{"formula": "zinc-blende AlSb", "case": "substitutional Ge on the Sb site, N_defect = 1e20 cm^-3, charge state -1, free-carrier scattering omitted", "xc": "r²SCAN + T-matrix and Boltzmann transport", "remark": "this method missed its lab check on dopants that give free carriers; the defect's scattering is probably a little low", "lattice thermal conductivity at 300 K with a boundary scattering length of 20 nm [W/(m·K)]": 5.42, "lattice thermal conductivity at 300 K with a boundary scattering length of 100 nm [W/(m·K)]": 13.5, "lattice thermal conductivity at 300 K with a boundary scattering length of 1000 nm [W/(m·K)]": 27.6}
{"formula": "low-cristobalite SiO2(101) (single-silanol coverage: 4.9 nm⁻²)", "case": "band of the O-H stretch of hydrogen-bonded OH bonded to Si (the lower in wavenumber of 2 such; one mode per cell) at the reacting site after the step O-SiH3* + H2O → O-SiH2(OH)* + H2 (earlier: SiH3(NiPr2) binds at O-H and loses NiPr2 as HNiPr2), 1.6 nm² surface cell", "xc": "r²SCAN+rVV10", "remark": "not checked against measurements; the product may have lower forms", "out-of-plane IR intensity per cell [km/mol]": 120}
{"formula": "clean Cu(111) surface", "case": "surface Cu atom (bonded to 9 Cu, and to Ga of the adsorbate; level with the adsorbate-free surface's top heavy atom; one of 3 alike) beside intact adsorbed GaMe, at a coverage of 1.14/nm²", "xc": "r²SCAN ΔSCF on r²SCAN+rVV10 geometries", "remark": "its lab check passed, but had no case like this", "Cu 2p3/2 core-level binding energy relative to EF (calibrated against one experimental peak) [eV]": 932.90, "Cu 2p3/2 binding energy shift relative to the substrate peak [eV]": 0.10, "initial-state contribution to the Cu 2p3/2 core-level shift relative to the substrate peak [eV]": 0.13, "ΔBE_final(Cu 2p3/2) vs. substrate peak [eV]": -0.03}
{"formula": "hydroxylated alpha-phase Al2O3 (0001) with 15.3 × 10¹⁴ bridging OH groups per cm²", "case": "intact adsorbed ZnEt2, at a coverage of 0.73/nm²", "xc": "r²SCAN on r²SCAN+rVV10 geometries", "vacuum-level shift upon adsorption (vs. the adsorbate-free surface) [eV]": 0.51}
{"formula": "diamond cubic Si", "sg": "Fd-3m", "case": "interstitial C next to interstitial N, charge -1, Cs symmetry, atom: the defect's C, with 3 Si as neighbours", "xc": "r2SCAN", "largest wavenumber from the one-atom partial Hessian (rest of the lattice frozen) [cm-1]": 1070, "middle principal Einstein frequency of the atom with the rest of the lattice held fixed [cm-1]": 694, "lowest principal Einstein frequency of the atom with the rest of the lattice held fixed [cm-1]": 245}
{"formula": "reaction Ti(CH3)* → Ti* + CH3* on Al-terminated γ-TiAl(110)", "xc": "r²SCAN+rVV10//rev-vdW-DF2", "remark": "this method puts whole depositions too far uphill; the energy of spin polarization is rev-vdW-DF2's; the slab's lower magnetic state isn't used", "reaction energy for separately adsorbed reactants and products [eV]": 0.86}
{"formula": "monoclinic HfO2", "sg": "P21/c", "case": "substitutional C on the O site next to substitutional N on the O site, charge +3, on the O site with 3 Hf at 2.04 to 2.14 Å, atom: Hf with 5 O at 2.00 to 2.11 Å, 1 N at 2.33 Å and 1 C at 2.47 Å, 2.3 Å from the defect", "xc": "r2SCAN", "QTAIM atomic charge of Hf in the ground state [e]": 2.57, "Bader charge difference Δq of Hf (defective minus pristine crystal) [e]": -0.08}
{"formula": "amorphous In-Ga-Zn oxide (In:Ga:Zn = 1:3:6)", "case": "O atom (bonded to 1 Ga and 2 Zn at 1.79 to 2.04 Å), defect-free, quenched sample 3", "xc": "LAK on r²SCAN geometries", "remark": "such values missed their lab check; a learned potential made the glass", "C_Q(¹⁷O) [MHz]": 4.28}
{"formula": "Ru", "sg": "P63/mmc", "case": "F_i diffusion", "xc": "r²SCAN+rVV10 on rescaled r²SCAN geometries", "remark": "not checked against measurements; reaching this path from the most stable site may cost more", "activation barrier for 3D migration neglecting zero-point vibrational energy [eV]": 0.96, "3D diffusion barrier with r2SCAN zero-point correction [eV]": 0.94}
{"formula": "amorphous indium gallium zinc oxide with an atomic ratio of In:Ga:Zn = 10:1:1", "case": "O atom (bonded to 3 In and 1 Ga; 3.56 Å from the defect) at an O vacancy (charge +2; the missing O was bonded to 4 In; nearest metals In at 2.1 Å, In at 2.3 Å, In at 2.7 Å, In at 2.9 Å and In at 3.2 Å)", "xc": "r2SCAN", "remark": "such values missed their lab check; a learned potential made the glass", "C_Q(¹⁷O) [MHz]": 1.84, "η (EFG)": 0.31}
{"formula": "freestanding (-111)-oriented monoclinic ZrO2 (P21/c) thin film with a thickness of 2 cation layers", "case": "before adsorption", "xc": "r²SCAN+rVV10", "remark": "not checked against measurements", "average surface M–O_2c bond length [Å]": 1.98, "average q_Bader of surface O bound to 2 cations [e]": -1.21, "average surface M–O_3c bond length [Å]": 2.16, "average q_Bader of surface O bound to 3 cations [e]": -1.34, "average surface M–O_4c bond length [Å]": 2.21, "average q_Bader of surface O bound to 4 cations [e]": -1.36}
{"formula": "ZrCo2Si2", "sg": "I4/mmm", "xc": "PBEsol + Boltzmann transport", "remark": "the same calculation in r2SCAN missed its lab check", "a-axis phonon-limited resistivity at 373 K [micro-ohm cm]": 22.9, "electrical resistivity due to phonon scattering at 373 K, current along c [micro-ohm cm]": 9.60, "orientationally averaged phonon-limited resistivity at 373 K [micro-ohm cm]": 15.7}